Calculated properties

## HfN/ZnO/HfN stack in short circuit ((0001)-oriented wurtzite film, N-terminated (111) electrodes), single-domain film of 8 cation layers, sharp interfaces, rocksalt HfN electrodes strained to the film lattice
HSE06 band edges on the r²SCAN+rVV10 line-up results
remark: this method missed its lab check; an electrode reconstructed; sensitive to the k-mesh; carriers spilled into the film in r2SCAN+rVV10, so barriers and fields reflect a pinned band edge, not the interface
n-type SBH (polarization away from the interface): -0.82 eV
n-type Schottky barrier with polarisation pointing towards the interface: 0.10 eV
p-type Schottky barrier with polarisation pointing away from the interface: 3.37 eV
Schottky barrier for holes ΦBp (P toward the contact): 2.45 eV

## amorphous InGa3Zn2O8 capped with amorphous HfO2, O atom (bonded to 1 O at 1.29 Å and 1 In at 2.21 Å with an angle of 125°; 2.4 Å from the defect's centre; 2.1 Å into the amorphous InGa3Zn2O8 from the interface) at a Ga vacancy with added H (charge +1; spin moment 1 μB; 1.4 Å into the amorphous InGa3Zn2O8 from the interface) in a stack
hybrid DFT (HSE06) results
remark: one small model of the interface; includes a wider rearrangement of the stack; atoms move off their sites; the passivant doesn't stay bonded at the defect
q_IAO(O) in the ground state: -0.21 e

## a free-standing (101) film of 5 cation layers cut from tetragonal (P42/nmc) Hf0.5Zr0.5O2, indexed on a 3.6 × 3.6 × 5.2 Å cell, Hf and Zr in alternate planes, with 4 × (O replaced by NH) on each face per 45 Å² cell
r²SCAN+rVV10 results
remark: not checked against measurements; sensitive to the arrangement of H
ECN of cation layer 1 from the higher-vacuum-level face: 5.8
ECN of cation layer 2 from the higher-vacuum-level face: 6.3

## CH2C(C)CH* → CH2CC* + CH* step on Al-terminated D0₂₃ ZrAl3(110)
r²SCAN+rVV10//rev-vdW-DF2 results
remark: the same calculation in rev-vdW-DF2 missed its lab check
reaction barrier measured from the adsorbed reactant: 1.54 eV

## O vacancy near the interface of amorphous SiO2 on rutile SnO2(101), 1.9 Å into the rutile SnO2 from interface 1, total charge 0, reaction: the O vacancy + H2 → 2 H on its cations
RPBE + transition-state theory with a kT/h prefactor results
remark: one path at one site in one model; the H2 is bound to the site; not checked against measurements
common logarithm of the forward rate coefficient in s⁻¹, with zero-point correction, at 125 °C: 10.8
common logarithm of the forward rate coefficient in s⁻¹, with zero-point correction, at 400 °C: 11.9
log10 of the ZPE-corrected reverse rate constant in s⁻¹ at 125 °C: -2.7
log10 of the ZPE-corrected reverse rate constant in s⁻¹ at 400 °C: 3.9

## interstitial Ti in amorphous Si3N4, ensemble mean over amorphous models, lowest-energy site in each
HSE06 on r²SCAN geometries results
remark: not checked against measurements; a learned potential made the glass; the guest binds to a flaw of the glass in some cells; inside a band
(4+/3+) transition level above the valence band: -0.13 eV

## gaseous MoO((CH3)3CNH)Cl2
ωB97X-D3(BJ) results
total dipole moment: 5.68 D

## zincblende gallium phosphide (F-43m), silicon substituting for gallium adjacent to nitrogen substituting for phosphorus, ground-state configuration in each charge state
hybrid DFT (HSE06) results
remark: a charge isn't stable at this strain; not checked against measurements
strain-induced shift in formation energy for the lowest-energy defect orientation, uniaxial stress along [110], +1% strain, q = 0: 69 meV